DFT results

HSE06+D3(BJ) gives VNb3O10 (space group Pm, no. 6) (remark: doubtful: the cell and its end members may not have kept one structure) an excess enthalpy over a mechanical mixture of Pmmn V2O5 and Pmmn Nb2O5 of 16.66 meV per atom. OFR2 predicts that V3NbO10 (space group Pm, no. 6) (remark: doubtful: it includes the strain energy of another functional's geometry) has an excess enthalpy over a mechanical mixture of Pmmn V2O5 and Pmmn Nb2O5 of 14.12 meV per atom.